{"compound": "Mn₂TiS₄", "space_group": "Cm, monoclinic", "method": "PBEsol+DMFT", "largest long-lived d-shell local moment in the paramagnetic state [Bohr magnetons]": 4.338, "maximum equal-time d-shell moment [Bohr magnetons]": 4.402}